{"compound": "wurtzite CoO(0001) with 5.7 bridging OH per nm² (a model of cobalt's native oxide)", "system": "inhibitor layer of acetylacetone (enol) (bound by Hacac + OH* → C5H7O2* + H2O), 1.40 nm² cell, 0.7 molecules per nm²", "method": "r2SCAN+rVV10", "mean O–Co bond distance between adsorbate and surface [angstrom]": 2.00, "mean qB of the largest adsorbed fragment of each molecule [e]": -0.76, "shift in the slab cell's dipole moment on inhibitor coverage, relative to the uninhibited surface (positive end towards vacuum counted as positive) [e Å]": 0.33}
{"compound": "bare Co(0001) surface", "system": "inhibitor layer of acetic acid (bound by AcOH → C2H3O2* + ½ H2), 1.47 nm² supercell, coverage of 0.7 molecules/nm²", "method": "r2SCAN+rVV10", "mean O–Co bond distance between adsorbate and surface [angstrom]": 2.06, "mean qB of the largest adsorbed fragment of each molecule [e]": -0.66, "shift in the slab cell's dipole moment on inhibitor coverage, relative to the uninhibited surface (positive end towards vacuum counted as positive) [e Å]": 0.44}